Simulation summary

Be_Si in CN₄Si₂ (Aea2, No. 41) was studied in r²SCAN with HSE06 band edges + a polaron self-interaction correction, where its 0–0 transition energy for electron capture starting from charge state -1 equals 3.23 eV, its relaxation energy for electron capture in charge state -1 equals 0.73 eV, its mean phonon energy of the q → q − 1 electron-capture transition with q = -1 equals 113 meV, its S (Huang–Rhys, lower bound) for e⁻ capture at q = -1 equals 6.5, its classical energy barrier to non-radiative electron capture by the defect in charge state -1 equals 2.13 eV and its PL FWHM (300 K, electron capture, initial charge -1) equals 0.69 eV.